First-principles data

LAK predicts that Y2Sc2AlInSb6 in P2/m (remark: doubtful: it includes the strain energy of another functional's geometry) has a heat of formation of -0.52 eV/atom.
DFT (LDA) predicts that In2Ag3Ge2 in C2/m (remark: doubtful: it relaxed to a cell whose proportions differ from the given one's by over 8%) has a heat of formation of 0.13 eV/atom.
DFT-PBEsol predicts that Au4C3 in R-3m has a heat of formation of 1.61 eV/atom.
DFT (LDA) predicts that BiVSe4 in P2/m (remark: doubtful: it includes the strain energy of another functional's geometry) has a heat of formation of -0.38 eV/atom.